Calculated properties

r2SCAN (on a learned potential's structures, which DFT didn't relax again where its forces were small, with any size correction from that potential's own relaxations) predicts that trigonal CaMg2P2 in P-3m1 (ion: Mg, by: vacancy, directions: 1) has an E_m(V_Mg) along the lowest-barrier path of 0.62 eV.